Simulation summary

normal spinel magnesium aluminum oxide, magnesium-site cobalt (Co_Mg)
functional: DD-RSH-CAM
remark: less sure for a partly filled d or f shell; the host's gap may be too wide; this method missed its lab check
(+/0) donor level above the valence band: 3.13 eV
(+/0) donor level below the conduction band: 6.10 eV

hafnon (hafnium orthosilicate), hafnium-site bismuth (Bi_Hf), lowest-energy structure taken separately for each charge
functional: r²SCAN
remark: not checked against measurements
(0/-) acceptor level above the valence band: 1.40 eV
∂(ε(0/-1) − E_VBM)/∂P: 38 meV/GPa
rate of change with pressure of EC − ET for the (0/-1) level: -13 meV/GPa